Task: estimate the DD-PBE0 on HSE06 geometries result for a Fe dopant on a Ti site (Fe_Ti) in anatase TiO₂ (I4₁/amd) (charge -1, spin 5/2, about D2d symmetry, nucleus: Ti with 6 O at 1.90 to 2.00 Å, 3.03 Å from the atom with the most spin, mean of 4 alike) (remark: hardly checked against measurements for such a metal).
Answer: isotropic hyperfine parameter a for ⁴⁷Ti -0.36 MHz and ⁴⁷Ti anisotropic hyperfine coupling b (A∥ = a + 2b) -0.17 MHz